Simulation summary

tetragonal BaZn4SiP2 (P4/mmm)
functional: r2SCAN meta-GGA
magnetic moment per atom: 0.00 Bohr magnetons per atom

tetragonal Cs2PdI2Cl4 (I4/mmm)
functional: HSE06 hybrid DFT
calculated band gap: 1.52 eV

trigonal LaTiTaO6 (P312)
functional: HSE06 hybrid DFT
magnetic moment per atom: 0.00 Bohr magnetons per atom

Tl4CuO2I2 (Fmmm)
functional: r2SCAN+rVV10
cell volume per atom: 27.7 Å³ per atom